GdInO2 (C2/c); r2SCAN meta-GGA; maximum on-site magnetic moment: 6.85 μB; saturation magnetization: 0.00 T; ferromagnetic stabilization energy relative to the lowest competing magnetic order: -4 meV per magnetic atom
GaZr3N5 (Cm, No. 8); r2SCAN meta-GGA (remark: the magnetic order is undecided); maximum on-site magnetic moment: 0.17 μB; absolute value of the spin polarization at E_F: 23 %; ferromagnetic stabilization energy relative to the lowest competing magnetic order: 0.0 meV per magnetic atom